KAgF2 (P-3m1) was studied in PET-MAD-S 1.6 (machine-learned potential) (remark: without LO-TO splitting), where its top optical phonon equals 306 cm⁻¹.
Fe2CoNi (P4/mmm) (biaxial ε∥ = +0.5%, (001) plane) was studied in DFT (r2SCAN), where its net moment equals 2.2 μB per atom.
Within PET-OMAD-S (machine-learned potential), Sn4GeSeTe4 (R3m) is found to have a volume of 29 Å³ per atom.
Ag2Cu3Se4 (P-43m) (-1.6% biaxial strain in the (001) plane) was studied in DFT-PBEsol, where its density equals 6.381 g/cm³, its mean distance to the nearest neighbour equals 2.478 Å, its shortest distance from Se to its first shell of neighbours equals 2.470 Å, its longest distance from Se to its first shell of neighbours equals 2.493 Å and its strain normal to the (001) plane equals 2.623 %.
Within DFT (LDA), In2Ga6Se5S3 (P3m1) (+1.6% uniaxial deformation along [11-20]) is found to have a mean electron mass of 0.10 electron masses.
Within DFT (LDA), InGa4As2Sb3 (I-4m2) (remark: doubtful: it includes the strain energy of another functional's geometry) is found to have an energy of formation of -0.1 eV per atom.
Within DFT-PBE, AlPb2TaO6 (Pmm2) (using the ScPb2TaO6 cell parameters) is found to have a mean electron mass of 0.39 electron masses.
Cu2V3NbO8 (R-3m) was studied in DFT (r2SCAN), where its largest spin moment on one atom equals 1.830 μB.
Within hybrid DFT (HSE06), CrNiSe2 (P-3m1) (at 2.5 GPa) is found to have a theoretical band gap of 0.0 eV.
SrAl4 (I4/mmm) (biaxial ε∥ = +1.6%, (100) plane) was studied in DFT (LDA), where its density of states within about 0.2 eV of the Fermi level equals 0.280 states/eV per atom, its energy relative to the unstrained cell equals 3.428 meV/atom and its mean in-plane stress, positive in tension equals 1.616 GPa.
Within DFT (LDA), Cd2Hg2SeTe3 (Cm) (remark: doubtful: it includes the strain energy of another functional's geometry) is found to have an energy of formation of -0.2 eV per atom.
defect pyrochlore CsW2O6 was studied in PW91, where its density of states within about 0.4 eV of the Fermi level equals 0.504 states/eV per atom.
Within PET-MAD-S 1.6 (machine-learned potential), ordered Sn0.125Si0.875 (I-42m) (using the GeSi7 cell parameters) is found to have an elastic constant C44 of 61.92 GPa, a Poisson's ratio (Hill average) of 0.294, a longitudinal speed of sound in a polycrystal of 7.250 km/s, a transverse speed of sound in a polycrystal of 3.918 km/s and an elastic Debye temperature of 476.0 K.
NaSbSe2 (R-3m) was studied in DFT (r2SCAN), where its elastic constant C33 equals 56.46 GPa, its elastic constant C44 equals 24.21 GPa, its Poisson's ratio (Hill average) equals 0.243, its longitudinal speed of sound in a polycrystal equals 3.873 km/s, its transverse speed of sound in a polycrystal equals 2.257 km/s and its elastic Debye temperature equals 252.1 K.
A-type lutetia was studied in DFT (r2SCAN), where its shear modulus (Hill average) equals 49.39 GPa, its Young's modulus (Hill average) equals 134.8 GPa, its elastic constant C11 equals 280.5 GPa, its elastic constant C12 equals 160.4 GPa and its elastic constant C13 equals 111.9 GPa. As measured, Lu2O3 (Ia-3) has a Young's modulus of 200 GPa (ceramic). As measured, Lu2O3 (Mn2O3 type, Ia-3) has a shear modulus of 69.31 GPa (polycrystal, 293 K, 96% dense, resonance).
8H-silicon carbide (P6_3mc) (biaxial ε∥ = -1.5%, (10-10) plane) was studied in EDIP (force field), where its energy relative to the unstrained cell equals 7.298 meV/atom and its mean in-plane stress, positive in tension equals -7.633 GPa.
hafnia (P4_2/mnm) (using the TiO2 cell parameters) was studied in HSEsol, where its theoretical smallest direct gap equals 5.871 eV. Measurements on unstrained HfO2 (phase not stated) find a smallest direct gap of 5.9 eV.
Within PET-MAD-S 1.6 (machine-learned potential), TaW2Mo (Pmmm) is found to have a shear modulus (Hill average) of 97.73 GPa, a Young's modulus (Hill average) of 252.7 GPa, a Poisson's ratio (Hill average) of 0.293, a longitudinal speed of sound in a polycrystal of 4.511 km/s, a transverse speed of sound in a polycrystal of 2.442 km/s and an elastic Debye temperature of 319.8 K.
rutile tin dioxide was studied in DFT-PBEsol, where its theoretical band gap equals 0.4 eV. Experiment gives it a band gap of 3.6 eV (rutile, direct, low temperature).
Within PET-OMAD-S+D3(BJ) (machine-learned potential), Bi3InS3Se3 (R3m) is found to have an energy of formation of -0.5 eV per atom.
CaInAs (P3m1) was studied in SevenNet-0+D3(BJ) (machine-learned potential), where its volume equals 26 Å³ per atom.
CrTiCAs (R3m) was studied in DFT (LDA), where its density of states within about 0.4 eV of the Fermi level equals 0.772 states/eV per atom.
ordered GaP0.5As0.5 (Cm) (biaxial ε∥ = -3%, (100) plane) was studied in DFT (r2SCAN), where its hole mass (harmonic mean over directions) equals 0.207 m_e, its energy relative to the unstrained cell equals 22.90 meV/atom and its mean in-plane stress, positive in tension equals -5.727 GPa.
Within DFT-PBEsol, TaGa3 (I4/mmm) is found to have a density of states within about 0.2 eV of the Fermi level of 0.203 states/eV per atom, a mean Fermi velocity of 4.367 10⁵ m/s, a Drude plasma energy (mean over directions) of 2.665 eV, a Drude plasma energy (in the basal plane) of 2.611 eV, a Drude plasma energy (along c) of 2.770 eV and a resistivity times mean free path, ρλ (mean over directions) of 35.72 10⁻¹⁶ Ω m².